Simulation summary

Compound & Symmetry & Theory & Result \\
\hline
UIBr2 & Cmcm & r2SCAN+rVV10 & magnetic polarization J 0.27 T \\
Y$_{7}$Ir$_{2}$Bi$_{2}$ & Imm2, orthorhombic & r2SCAN meta-GGA & magnetic polarization J 0.070 T; Fermi-level spin polarization 5 % \\